crystal	symmetry	theory	(ρλ)_max (worst transport axis) [×10⁻¹⁶ Ω m²]
hexagonal Mg5Au3Sn	P6_3/mcm, hexagonal	r²SCAN	18.2
hexagonal Ti6Ge2As	P-62m, hexagonal	r²SCAN	59.0
orthorhombic LaMg14Ni	Amm2, orthorhombic	r²SCAN	29.5
HgCd4O5	I4/m	r²SCAN	321
tetragonal Y5Sb4P	I4/mmm, tetragonal	r²SCAN+rVV10	90.8
Er-124 (Ba2ErCu4O8)	-	r²SCAN	696
CaNb6Sn6	P6/mmm	r²SCAN	52.2
monoclinic Mg4RhAu	C2/m, monoclinic	r²SCAN	15.9